DFT results

Compound, Symmetry, Case, Functional, Result
IrSrBaO4, I4mm, "biaxial ε_∥ = -1%, (001) plane", DFT-PBE, density of states within about 0.2 eV of the Fermi level 0.510 states/eV per atom
SnMgPr2O6, P4/mmm, at 2.5 gigapascals, DFT-PBEsol, density of states within about 0.2 eV of the Fermi level 1.748 states/eV per atom; spin polarisation near the Fermi level 100 %; largest spin moment on one atom 1.919 μB
ordered Zr0.25Hf0.75Si, Pm, at 2 gigapascals, DFT (LDA), density of states within about 0.2 eV of the Fermi level 0.231 states/eV per atom
Au2Li, P-3m1, "biaxial ε_∥ = +2.4%, (0001) plane", rSCAN, density of states within about 0.2 eV of the Fermi level 0.238 states/eV per atom; mean Fermi velocity 12.40 10⁵ m/s